Simulation summary

tetragonal Bi₂FeO₆Sc (P4/mmm, no. 123) by PBEsol+SOC => theoretical band gap 0.00 eV
cubic RuW (Pm3̄m, no. 221) by PBEsol (remark: doubtful: the cell is unstable against strain in DFT) => elastic constant C11 31.57 GPa, elastic constant C12 455.4 GPa, elastic constant C44 97.98 GPa
trigonal Br₆MgSbTl (P312, no. 149), at p = 1 GPa by r2SCAN => mean electron mass 1.02 m_e
Ag7Sn (Fmmm) by HSE06 => density of states within about 0.2 eV of the Fermi level 0.235 states/eV per atom
orthorhombic B₃InN₄ (Amm2, no. 38) by TPSS => mean electron mass 0.30 m_e
cubic Cu₆PbS₈W (F4̄3m, no. 216) by CAM-B3LYP => theoretical band gap 3.07 eV
Ca2AlGaSn2H2 (P3m1) by r2SCAN => hole mass (harmonic mean over directions) 0.131 m_e
trigonal MnNbTa (P3m1, no. 156), at the lattice parameters of TiTaNb by PBEsol => bulk modulus 124 GPa
Al4ZrGeS10 (Amm2), +1% biaxial strain in the (100) plane by r2SCAN => volume 20.9 Å³/atom
tetragonal AlMg₂NaSe₄ (I4̄2m, no. 121) by PBEsol => lattice constant a 6.295 Å, lattice constant c 10.55 Å, density 3.292 g/cm³, mean distance to the nearest neighbour 2.491 Å
orthorhombic C₂H₆Cl₅TaTe (Cmc2₁, no. 36), at p = 2 GPa by r2SCAN+D3(BJ) => longest distance from H to its first shell of neighbours 1.086 Å, change in volume -11.19 %
tetragonal Nb₃Ru₅Ti₂ (P4/mmm, no. 123), at p = 5 GPa by SOGGA => density of states within about 0.2 eV of the Fermi level 0.875 states/eV per atom